Simulation summary

| Compound | Symmetry | Method | Result |
|---|---|---|---|
| Zr2TeS | Pmc21 | optB86b-vdW | atomic volume 22.1 Å³ per atom |
| Ta4GaInC2 | P-6m2 | DFT-PBEsol | lowest zone-center optical phonon frequency (negative if imaginary) 58.54 cm-1; 300 K lattice-scattering resistivity in the basal plane 15.67 uOhm cm; ρph(300 K) along c 61.60 uOhm cm; electron-phonon coupling constant λ 0.363; electron mean free path at 300 K 7.103 nm |